Calculated properties

DD-RSH-CAM predicts that a Sn dopant on a Zn site (Sn_Zn) in ZnO (zinc monoxide) has a nearest-neighbor Sn-O distance (charge state +2) of 1.94 angstrom, a distance of the Sn atom from the lattice site, charge +2 of 0.03 angstrom, a nearest-neighbor Sn-O distance (charge state +1) of 1.99 angstrom, a distance of the Sn atom from the lattice site, charge +1 of 0.00 angstrom, a nearest-neighbor Sn-O distance (charge state 0) of 2.05 angstrom and a distance of the Sn atom from the lattice site, charge 0 of 0.03 angstrom.